We ran PET-OMat-S (machine-learned potential) on orthorhombic Fe₂NiPt [Cmmm, orthorhombic] (remark: without LO-TO splitting) and found that its highest-frequency Γ mode without LO–TO splitting is 270 cm⁻¹.

We ran PET-OMat-S (machine-learned potential) on rhombohedral HgPbSTe [R3m, rhombohedral] (remark: without LO-TO splitting) and found that its highest-frequency Γ mode without LO–TO splitting is 166 cm⁻¹.

When rhombohedral Co₄Mn₂SbSn [R3̄m, rhombohedral] is calculated with PET-OMat-S (machine-learned potential) (remark: without LO-TO splitting), the highest-frequency Γ mode without LO–TO splitting is 242 cm⁻¹.

When rock-salt tin monophosphide is calculated with DFT (PBE) (remark: without LO-TO splitting), the highest-frequency Γ mode without LO–TO splitting is 118 cm⁻¹.